Calculated properties

Ag2LaPtGa (I4mm) was studied in mBEEF (remark: doubtful: it includes the strain energy of another functional's geometry), where its formation energy from the elements equals -0.64 eV per atom.
Within MS2, BaSrCa2Sb2O (I4mm, #107) is found to have a formation energy from the elements of -1.73 eV per atom.
tin arsenide (Sn3As4) (I-43d, #220) was studied in DFT (LDA) (remark: doubtful: it includes the strain energy of another functional's geometry), where its formation energy from the elements equals 0.15 eV per atom.
Mg3ZnS4 (P-43m) was studied in DFT (LDA), where its formation energy from the elements equals -1.35 eV per atom.
Within DFT-HSE06, intermetallic TaWRu (Amm2, #38) is found to have a formation energy from the elements of -0.12 eV per atom.
barium calcium gold phosphide (BaCaAu2P2) (P-3m1, #164) was studied in r²SCAN+D3(BJ) (remark: doubtful: it includes the strain energy of another functional's geometry), where its formation energy from the elements equals -1.03 eV per atom.
Within DFT-PBEsol, YTiB4 (Pmma) (2 + 2 superlattice) is found to have a formation energy from the elements of -0.76 eV per atom.
Within DFT-r2SCAN, GaAl2As3 (P3m1) is found to have a formation energy from the elements of -0.57 eV per atom.
Sr2OsRuFe2Si4 (C222, #21) was studied in DFT-HSE06 (remark: not the ground state), where its formation energy from the elements equals -0.43 eV per atom.
Within DFT-PBEsol, gallium tantalate (Cmmm, #65) is found to have a formation energy from the elements of -2.50 eV per atom.
Within DFT (LDA), MgSiN2 (R-3m) (remark: doubtful: it includes the strain energy of another functional's geometry) is found to have a formation energy from the elements of -0.40 eV per atom.
Within DFT-PBEsol, EuCuSF (P4/nmm, #129) is found to have a formation energy from the elements of -2.09 eV per atom.